Calculated properties

A randomly substituted solid solution of Cu2ZnGe0.5Sn0.5S4 in I-42m was studied in HSE06, where its theoretical bowing parameter b of the energy gap equals 0.10 eV.